DFT-r2SCAN gives NaGe<sub>3</sub>P<sub>3</sub> (space group Pmc2<sub>1</sub>, No. 26) a theoretical density of 3.48 g cm⁻³, an energy above the lowest-energy combination of other phases of -20 meV atom⁻¹ and a cohesive energy of 3.49 eV per atom.